First-principles data

According to rev-vdW-DF2, GeC (No. 44) (remark: doubtful) has a DOS near EF (about ±0.2 eV) of 0.315 states/eV per atom.

At the PBEsol level, Ti4In2CN (P-3m1) (+3% uniaxial strain along [11-20], other dimensions held) shows a DOS near EF (about ±0.2 eV) of 0.393 states/eV per atom, a strain energy of 10.65 meV per atom and a uniaxial normal stress (compression negative) of 7.922 GPa.

At the optB88-vdW level, MgPb₃ (No. 221) (remark: doubtful) shows a DOS near EF (about ±0.2 eV) of 0.449 states/eV per atom and an average band velocity magnitude at EF of 6.654 10⁵ m/s.

At the r²SCAN level, Co3Ni3Cd2N2 (P-4m2) shows a DOS near EF (about ±0.2 eV) of 0.469 states/eV per atom, a spin polarisation in the vicinity of the Fermi level of -54.33 % and a maximum local spin moment of 1.392 Bohr magnetons.

According to r²SCAN, B2 CoAl (No. 221) (+3% uniaxial strain along [111]) has a DOS near EF (about ±0.2 eV) of 0.386 states/eV per atom and an average band velocity magnitude at EF of 3.265 10⁵ m/s.

At the PBEsol level, Fe₃Pd₂ (No. 139) (remark: doubtful) shows a DOS near EF (about ±0.2 eV) of 0.769 states/eV per atom, a spin polarisation in the vicinity of the Fermi level of -61.93 % and a maximum local spin moment of 2.881 Bohr magnetons.

According to MS2, LaRhGe₃ (No. 107) has a DOS near EF (about ±0.2 eV) of 0.329 states/eV per atom.

At the PW91 level, Ni₃Au₃Sn₂ (No. 38) shows a DOS near EF (about ±0.2 eV) of 0.601 states/eV per atom.